formula; system; method; remark; result
reaction Ti(CH3)2Cp2* → Ti(CH3)2(Cp)* + (Cp)* on Si-terminated C54-TiSi2(111) precovered with 2.8 (Cp) per nm²; 1.82 nm² cell; rev-vdW-DF2; this method missed its lab check on clean surfaces' barriers; "activation barrier from the adsorbed reactant 2.18 eV; energy of the transition state relative to the gas-phase reactant 1.43 eV; energy of the transition state less that on the clean surface, both relative to the gas 0.96 eV"
SiH3Cl* → SiH3* + Cl* on Ni/Si-terminated NiSi(111) with 8.6 preadsorbed CO per nm²; 1.16 nm² cell; optB88-vdW//rev-vdW-DF2; "the same calculation in rev-vdW-DF2 missed its lab check on clean surfaces' barriers; the surface itself rearranges; the barrier may be too high, as the path starts above the reactants' lowest state; the layer rearranges into a higher form than its reference, and a lower one may exist"; activation barrier from the adsorbed reactant 2.08 eV
the reaction CH2CH* → CH2C* + H* on Al/Cu-terminated η2-CuAl(001) (axes b < c < a); -; optB88-vdW//rev-vdW-DF2; the same calculation in rev-vdW-DF2 missed its lab check; activation barrier from the adsorbed reactant 1.52 eV
AlCl* → Al* + Cl* bond scission on Al/Rh-terminated RhAl (110) pre-covered with 8.9 O nm⁻²; 1.01 nm² cell; r2SCAN+rVV10//rev-vdW-DF2; "the same calculation in rev-vdW-DF2 missed its lab check on clean surfaces' barriers; the surface itself rearranges; the layer rearranges into a higher form than its reference, and a lower one may exist; the saddle has no imaginary mode on a rigid slab; may include a further rebuilding of the surface"; activation barrier from the adsorbed reactant 1.41 eV